Simulation summary

1. SrCo₂(HAsO₄)(AsO₄)(OH)·H₂O (P2₁/c, #14): r²SCAN+U shortest H–O bond length 0.96 Å, shortest As–O bond length 1.67 Å, shortest Co–O bond length 2.01 Å, shortest Sr–O bond length 2.48 Å